crystal	space group	functional	result
Sc2HfZrRh12	No. 139	PET-OMat-S (machine-learned potential)	E_f -0.66 eV/atom
MoAu2	Cmcm	hybrid DFT (HSE06)	computed electronic band gap 0.00 eV